Computed values

Calculations on wurtzite AlN co-doped with Zn (16.7% of cation sites) and Ti (16.7% of cation sites) ((0001) film, biaxial strain ε = -2%, one quasi-random cation arrangement in an Al32Zn8Ti8N48 cell) with r²SCAN+rVV10 (remark: not checked against measurements) yield a longitudinal wave velocity along the c axis at constant electric displacement of 9.60 km s⁻¹.
Calculations on wurtzite Al0.83Sc0.17N containing 12.5 at.% gadolinium relative to total cations (stress-free, Al34Sc8Gd6N48 SQS supercell, one configuration) with r²SCAN+rVV10 yield a longitudinal wave velocity along the c axis at constant electric displacement of 8.09 km s⁻¹.
Calculations on wurtzite AlN co-doped with Mg (4.17% of cation sites) and Ge (4.17% of cation sites) (stress-free, Al44Mg2Ge2N48 SQS supercell, one configuration) with HSE06 yield a longitudinal wave velocity along the c axis at constant electric displacement of 10.86 km s⁻¹.
Calculations on wurtzite AlN with Mg on 25% of the cation sites and Si on 25% of the cation sites (stress-free, one quasi-random Al24Mg12Si12N48 cell) with PBEsol yield a longitudinal wave velocity along the c axis at constant electric displacement of 10.30 km s⁻¹.
With PBEsol, we obtain for wurtzite ZnS containing 8.33 at.% magnesium relative to total cations (stress-free, Zn44Mg4S48 SQS supercell, one configuration) (remark: not checked against measurements) a longitudinal wave velocity along the c axis at constant electric displacement of 5.96 km s⁻¹.
With LDA, we obtain for wurtzite GaN containing 8.33 at.% indium relative to total cations ((0001) film, biaxial strain ε = +2%, one quasi-random cation arrangement in a Ga44In4N48 cell) (remark: not checked against measurements) a longitudinal wave velocity along the c axis at constant electric displacement of 7.60 km s⁻¹.
Calculations on wurtzite AlN with Ca on 12.5% of the cation sites and Hf on 12.5% of the cation sites (stress-free, one quasi-random Al36Ca6Hf6N48 cell) with r²SCAN+rVV10 yield a longitudinal wave velocity along the c axis at constant electric displacement of 7.99 km s⁻¹.
Calculations on wurtzite Al0.67Sc0.33N carrying Zn on the cation sublattice at 8.33% site occupancy and O on the anion sublattice at 8.33% site occupancy (stress-free, Al28Sc16Zn4N44O4 SQS supercell, one configuration) with PBEsol yield a longitudinal wave velocity along the c axis at constant electric displacement of 7.93 km s⁻¹.